Calculated properties

- NaYTl₂Cl₆ (sodium yttrium thallium chloride) (R3̄): DFT (PBEsol) θD from elastic constants 127.3 K